With WC, we obtain for AuIn₂Sn₂Sb (R3̄m, #166) an average DOS within approximately ±0.2 eV of the Fermi level of 0.403 states/eV per atom.